First-principles data

Crystal, Symmetry, System, Theory, C displacement from the ideal lattice site [Å]
monoclinic hafnium(IV) oxide, No. 14, "C_O, three-coordinate oxygen site, defect charge -2", r2SCAN, 0.26
β-gallium sesquioxide, No. 12, "C_O, threefold-coordinated O site (two tetrahedral Ga neighbors), +4 charge state, C relaxed off-site, resembling an interstitial-vacancy pair", r2SCAN, 1.54